* InGaZnO$_4$ in the amorphous state, Zn atom (bonded to 4 O; 3.85 Å from the defect) at an O vacancy holding one H (charge -1; as H on metal; the missing O was bonded to 2 In and 2 Zn; nearest metals In at 2.0 Å, Zn at 2.0 Å, In at 2.5 Å, Zn at 2.8 Å and Ga at 3.6 Å): HSE06 on r²SCAN geometries (remark: such values missed their lab check; a learned potential made the glass; it may ionize in a larger cell; metals trap two of the electrons, and in HSE06 such forms are almost never as stable as charge +1) nuclear quadrupole coupling constant C_Q of ⁶⁷Zn 30.3 MHz